DFT results

PBEsol on r2SCAN geometries gives the recoil ejection of SiBr from the surface of Si(111) with one Si-H bond per outermost atom, of which 5.2 per nm² are converted to Si-Br (recoil group: whole SiBr, direction: outward normal, Si-Si bonds to surface: 3, depth of group's Si below highest atom: 2.23 Å, cell: 1.15 nm², temperature: 0 K) (remark: the same calculation in r2SCAN missed its lab check on differences between elements' cohesive energies) an unrelaxed removal energy of neutral SiBr (all atoms fixed) of 5.98 eV.
r2SCAN+rVV10 on r2SCAN geometries gives the recoil ejection of O from the surface of rearranged form of amorphous SiO2 with F (kick along the outward normal to the O atom, which has 2 O-Si bonds to the surface and lies 0.80 Å below the highest atom, 1.45 nm² cell at 0 K) (remark: not checked against measurements; a learned potential made the glass) an energy cost of removing a neutral oxygen atom with all atomic positions fixed of 9.51 eV.
HSE06 on r2SCAN geometries predicts that the recoil ejection of H from the surface of Si0.5Ge0.5(100)-(2×1):H surface with one H bonded to each dimer atom (primary knock-on atom H in the topmost position, 1 H–Ge bond to the slab, directed along the normal toward vacuum, 1.22 nm² cell, 0 K) (remark: not checked against measurements) has an energy cost of removing a neutral hydrogen atom with all atomic positions fixed of 3.15 eV.